DFT results

molybdomenite (lead selenite), under biaxial strain of -1.6% in the (001) plane
functional: LDA
theoretical band gap: 2.70 eV
experimental value: unstrained PbSeO3 (P21/m): band gap = 3.17 eV

LuGa2AlSe6 in R3
functional: PBE
remark: doubtful: the gap is so narrow that the bands may be inverted
electron effective mass: 0.05 electron masses